First-principles data

- Sr-Pt-Ga compound Sr2PtGa2 (space group C2/m): r2SCAN interband ε2 (3 eV) 4.7, interband ε2 (5 eV) 4.5
- LaRu2In2B (lanthanum ruthenium indium boride) (space group P4/mmm): r2SCAN interband ε2 (0.5 eV) 52, interband ε2 (0.75 eV) 33, interband ε2 (1 eV) 30, interband ε2 (1.25 eV) 22, interband ε2 (1.5 eV) 16, interband ε2 (2 eV) 14
- Zn-Ga-Al compound ZnGa6Al (space group Amm2): r2SCAN interband ε2 (0.5 eV) 115, interband ε2 (0.75 eV) 64, interband ε2 (1 eV) 54, interband ε2 (1.25 eV) 55, interband ε2 (1.5 eV) 51, interband ε2 (2 eV) 42
- InSc4GeC2 (space group P-6m2): r2SCAN interband ε2 (0.5 eV) 9.1, interband ε2 (0.75 eV) 9.9, interband ε2 (1 eV) 17, interband ε2 (1.25 eV) 17, interband ε2 (1.5 eV) 20, interband ε2 (2 eV) 13
- SnY6Te2Se3 (space group C2/m): r2SCAN+rVV10 interband ε2 (0.5 eV) 27, interband ε2 (0.75 eV) 20, interband ε2 (1 eV) 19, interband ε2 (1.25 eV) 8.4, interband ε2 (1.5 eV) 6.7, interband ε2 (2 eV) 7.0
- Ti2MoP2 (titanium molybdenum phosphide) (space group P4/mbm): r2SCAN interband ε2 (0.5 eV) 56, interband ε2 (0.75 eV) 66, interband ε2 (1 eV) 44, interband ε2 (1.25 eV) 40, interband ε2 (1.5 eV) 30, interband ε2 (2 eV) 19
- Ti-V-Mo-Ir compound TiVMoIr (space group F-43m): r2SCAN interband ε2 (0.5 eV) 69, interband ε2 (0.75 eV) 55, interband ε2 (1 eV) 32, interband ε2 (1.25 eV) 57, interband ε2 (1.5 eV) 79, interband ε2 (2 eV) 32
- YAgPd6O8 (space group Pm-3): r2SCAN interband ε2 (3 eV) 9.6, interband ε2 (5 eV) 3.4